a La8PtAu2(110) slab [C2/m] (d_slab = 5.0 Å) was studied in BLYP (remark: doubtful: it includes the strain energy of another functional's geometry), where its γ_surf equals 0.6 J/m2. Cr substituting for Mn in FrMnF3 [Pm-3m] (1 in 6) was studied in hybrid DFT (HSE06), where its calculated width of the largest electronic gap close to EF equals 4.244 eV, its calculated energy gap between occupied and unoccupied states equals 4.244 eV, its cell spin magnetic moment equals 1 Bohr magnetons and its maximum local spin moment equals 4.429 Bohr magnetons. a MgZnSi2O6(001) slab [C2/c] (d_slab = 7.4 Å) was studied in r²SCAN+D3(BJ), where its EA equals 3.3 eV. The (11-20) surface of V6Mo [R-3] (16.7 Å film) was studied in hybrid DFT (HSE06) (remark: doubtful: it includes the strain energy of another functional's geometry), where its γ_surf equals 3.1 J/m2. Within HSEsol, a Ba3SiCl2(100) slab [Immm] (d_slab = 11.7 Å) (remark: doubtful: it includes the strain energy of another functional's geometry) is found to have a γ_surf of 0.6 J/m2. a MoSn5(100) slab [I4/mcm] (d_slab = 3.6 Å) was studied in DFT (PBEsol), where its near-Fermi-level density of states (DOS, window half-width ≈ 0.2 eV) equals 0.913 states/eV per atom. Within PBEsol+SOC, a CrIr2Zn(110) slab [P4/mmm] (d_slab = 5.8 Å) (remark: doubtful) is found to have a γ_surf of 2.9 J/m2. Within hybrid DFT (HSE06), Zr3NbFe4P4 [Pm] is found to have a near-Fermi-level density of states (DOS, window half-width ≈ 0.4 eV) of 0.323 states/eV per atom and a formation energy referenced to the Pnma phases of ZrFeP and NbFeP of -1.576 meV/atom. AlVO4 [C2/m] was studied in DFT (PBEsol) (remark: without LO-TO splitting), where its top zone-centre optical mode equals 972 1/cm. Pb substituting for Ge (site 2 of 2) in Y2Ge [P31m] (1 in 9) was studied in hybrid DFT (HSE06), where its near-Fermi-level density of states (DOS, window half-width ≈ 0.4 eV) equals 0.873 states/eV per atom. A 2D sheet of Au2BrI [P4_2cm] (N = 4 layers) was studied in optB88-vdW (remark: doubtful), where its valence band maximum below the vacuum level equals 3.7 eV. Within DFT (PBEsol), a Mg2Cd3Te5(100) slab [I-4m2] (d_slab = 4.6 Å) is found to have a valence band maximum below the vacuum level of 5.6 eV.